Calculated properties

monoclinic tungsten molybdenum silicide W3MoSi8 (#12) was studied in DFT (LDA), where its density of states within about 0.4 eV of the Fermi energy equals 0.126 states/eV per atom.